Computed values

Calculations on interstitial O near the interface of amorphous Al2O3 on amorphous InGaZn4O7 (0.6 Å into the amorphous InGaZn4O7 from interface 2, bonded to 1 In + 1 O + 1 Zn at charge 0, bonded to 1 Al + 2 In + 1 Zn at charge -2) with TASK (remark: one site in one model; a metastable level in HSE06; the glass itself may hold the carrier; not converged with the cell's size; the same calculation in HSE06 missed its lab check) yield a thermodynamic charge-state transition energy (0/-1) measured from the valence band top of amorphous InGaZn<sub>4</sub>O<sub>7</sub> of 0.64 eV and a thermodynamic charge-state transition energy (-1/-2) measured from the valence band top of amorphous InGaZn<sub>4</sub>O<sub>7</sub> of 0.42 eV.

Calculations on interstitial H near the interface of amorphous HfO2 on amorphous InGaZn4O7 (3.4 Å into the amorphous InGaZn4O7 from interface 1, bonded to 1 O at charge +1, bonded to 2 Zn at charge -1) with HSE06 (remark: one site in one model; one charge is only metastable; the glass itself may hold the carrier; this method missed its lab check) yield a thermodynamic charge-state transition energy (+1/-1) measured from the valence band top of amorphous InGaZn<sub>4</sub>O<sub>7</sub> of 3.40 eV, an energy from the +1/-1 transition level up to the amorphous InGaZn<sub>4</sub>O<sub>7</sub> CBM of -0.93 eV, a thermodynamic charge-state transition energy (+1/-1) measured from the valence band top of amorphous HfO<sub>2</sub> of 3.10 eV and an energy from the +1/-1 transition level up to the amorphous HfO<sub>2</sub> CBM of 2.45 eV.